1. monoclinic BiAs$_2$InSe$_2$Te$_4$ in Pm, monoclinic: rev-vdW-DF2 average volume per atom 29.0 A^3/atom
2. Heusler TiFe$_2$Ga: SevenNet-0 (machine-learned potential) (remark: doubtful: the cell is unstable against strain in DFT) isotropic shear modulus μ (Hill approximation) 44.30 GPa, modulus of elasticity (Hill average) 122.3 GPa, c$_{11}$ 221.0 GPa, c$_{12}$ 146.3 GPa, c$_{44}$ 49.69 GPa, VRH Poisson's ratio 0.381
3. monoclinic C$_8$H$_7$Cl$_4$N$_2$O$_2$ in P2$_1$/m, monoclinic, pressure: 3 GPa: HSE06+D3(BJ) density of states within about 0.4 eV of the Fermi energy 0.029 states/eV per atom
4. rhombohedral K$_5$H$_4$F in R-3m, rhombohedral: DD-r2SCANH strong optical absorption onset E$_{onset}$ at 10 μm⁻¹ 6.567 eV, reflectance at 589 nm 3.792 %, refractive index at a wavelength of 589 nm 1.484, extinction coefficient at 589 nm 0.000, refractive index at a wavelength of 193 nm 1.937, extinction coefficient at 193 nm 0.011
5. triclinic Mo$_2$OsTe$_4$ in P-1, triclinic: B1WC calculated band gap 1.01 eV
6. cubic Fr$_2$AgCl$_6$ in Fm-3m, cubic, pressure: 6 GPa: r2SCAN average volume per atom 25.0 A^3/atom
7. trigonal Ta$_2$WVTe$_8$ in P3m1, trigonal, biaxial ε$_∥$ = +1.6%, (0001) plane: GAM (remark: doubtful) magnetization M 0.09 μB per atom
8. orthorhombic Cs$_3$H$_2$F in Immm, orthorhombic: LDA strong optical absorption onset E$_{onset}$ at 10 μm⁻¹ 3.174 eV, reflectance at 589 nm 9.913 %, refractive index at a wavelength of 589 nm 1.919, extinction coefficient at 589 nm 0.000, refractive index at a wavelength of 193 nm 1.545, extinction coefficient at 193 nm 0.670
9. orthorhombic Hf$_2$C$_3$ in Cmcm, orthorhombic: LDA (remark: doubtful: it includes the strain energy of another functional's geometry) ΔH$_f$ -0.11 eV atom⁻¹
10. triclinic C$_{10}$H$_{18}$Br$_2$N$_4$S$_2$Sn in P-1, triclinic, pressure: 1.5 GPa: SCAN0 calculated band gap 5.47 eV
11. monoclinic B$_6$As$_5$Sb in Pm, monoclinic: r2SCAN strong optical absorption onset E$_{onset}$ at 10 μm⁻¹ 3.346 eV, reflectance at 589 nm 29.12 %, refractive index at a wavelength of 589 nm 3.344, extinction coefficient at 589 nm 0.004, refractive index at a wavelength of 193 nm 2.473, extinction coefficient at 193 nm 3.619
12. Gd2BiO2 in I4/mmm: HSE06 density of states within about 0.2 eV of the Fermi energy 0.104 states/eV per atom, DOS spin polarization near E$_F$ -1.60 %, maximum spin magnetic moment on a single atom 6.926 μ_B
13. orthorhombic ZrTe$_5$ in Cmcm, orthorhombic, +1.5% uniaxial strain parallel to [001]: LDA average volume per atom 32.3 A^3/atom
14. triclinic C$_6$H$_5$BrN$_2$ in P-1, triclinic, pressure: 4 GPa: rVV10 (remark: doubtful) electron effective mass m* 1.34 m0
15. orthorhombic AgFe$_2$SbTe$_4$ in Aem2, orthorhombic, biaxial ε$_∥$ = -1.2%, (001) plane: PBEsol cell length a 8.600 Å, cell parameter along the b axis 8.675 Å, c 12.35 Å, density ρ 6.139 g/cm³, average nearest-neighbor distance ⟨d$_{NN}$⟩ 2.571 Å, distance from iron to the closest atom in its first coordination shell 2.495 Å
16. tetragonal SrTa$_7$O$_9$ in P4/mmm, tetragonal: r2SCAN density of states within about 0.4 eV of the Fermi energy 0.193 states/eV per atom, isotropic shear modulus μ (Hill approximation) 142.3 GPa, modulus of elasticity (Hill average) 355.5 GPa, c$_{11}$ 541.6 GPa, c$_{12}$ 105.2 GPa, c$_{13}$ 110.7 GPa